Simulation summary

Within PBEsol, GeO₈Sn₃ (I4̄2m, no. 121) (at a pressure of 5 GPa) is found to have a unit-cell parameter a of 4.923 angstrom, a c-axis length of 10.49 angstrom, a D_calc of 7.275 g cm⁻³, an average nearest-neighbor distance of 1.929 angstrom, a shortest Sn–neighbor distance in the first coordination shell of 2.010 angstrom and a maximum first-shell Sn–neighbour separation r_max of 2.184 angstrom.

ClI₃Li₄ (Pm3̄m, no. 221) was studied in LDA, where its formation energy equals -1.59 eV/atom.